DFT results

At the r²SCAN+D3(BJ) level, Mg2ZnCdTe4 [I-4] (remark: doubtful: it includes the strain energy of another functional's geometry) shows an energy of mixing ΔE_mix (reference states: MgZnTe2 and MgCdTe2, both in space group I-42d) of 2.024 meV per atom.